Simulation summary

Crystal; System; Theory; Calculated band gap E_g [eV]
CoNbSn half-Heusler; under biaxial strain of +1.5% in the (001) plane; DFT (r2SCAN); 1.12